We ran scalar-relativistic r2SCAN on an isolated pair of neutral Ca and Tl atoms (lowest electronic state found, the interaction energy over the bare nuclei's repulsion) (remark: not checked against measurements) and found that its screening function (0.3 Å apart) is 0.119, its screening function (0.35 Å apart) is 0.0933, its screening function (0.4 Å apart) is 0.0736, its screening function (0.45 Å apart) is 0.0586, its screening function (0.5 Å apart) is 0.0475 and its screening function (0.6 Å apart) is 0.0323.
When CH2C(O)CHC(CH2)O* on NiSi(010) (Ni/Si termination, cell with b < a < c) is calculated with RPBE//rev-vdW-DF2 (remark: the same calculation in rev-vdW-DF2 missed its lab check), the formation energy (against CH4(g), H2O(g) and H2(g)) is 5.85 eV.
When gaseous SbCl4⁻ (singlet, anion of: antimony tetrachloride) is calculated with ωB97X-D3(BJ), the Hirshfeld charge on the Sb atom is 0.38 e, the least positive Hirshfeld charge on one Cl atom is -0.44 e and the most positive Hirshfeld charge on one Cl atom is -0.25 e.
We ran HSE06 on r2SCAN geometries on an In atom (bonded to 6 O; to 5 O without the defect; 2.80 Å from the defect) at interstitial H (charge +1; as a hydroxyl; nearest metals Zn at 2.2 Å, Ga at 2.4 Å, In at 2.5 Å, In at 2.8 Å and In at 2.9 Å) in In-Ga-Zn oxide (amorphous, 5:1:3 metal atomic ratio) (remark: such values missed their lab check, which had only other elements; a learned potential made the glass; the sign means little, as η is near 1) and found that its quadrupole coupling C_Q of ¹¹⁵In is -347 MHz.